DFT results

| Formula | Space group | System | Functional | Result |
|---|---|---|---|---|
| PbTiTeO6 | P312 | - | HSE06 | calculated band gap 2.74 eV |
| AlBiO3 | R-3 | - | PBEsol | lowest optical phonon at the zone centre (negative if imaginary) 106.2 cm⁻¹ |
| beryllium selenide (BeSe) | P4/nmm | -1% uniaxial strain along [100] | r2SCAN+D3(BJ) | energy relative to the unstrained cell 0.766 meV/atom; uniaxial stress, positive in tension -1.347 GPa |
| SnNi2 | P4/nmm | - | MACE-MPA-0 (machine-learned potential) | formation energy -0.15 eV/atom |